Computed values

Within HSE, a Si dangling bond (backed by three C) with added S near the interface of nitrided SiO2 on the polar faces of 4H-SiC (nitrided SiO₂/4H-SiC interface 1 (Si face, (0001)), 0.7 Å into the 4H-SiC) (remark: one site in one model; shallow levels aren't counted; a lower structure may be missing; the passivant also bonds to other atoms; its depth differs with its charge) is found to have a stable charge state in the p-type limit (E_F at the top of the 4H-SiC valence band) of 1 e and a stable charge q for a Fermi energy at the 4H-SiC conduction-band edge of -1 e.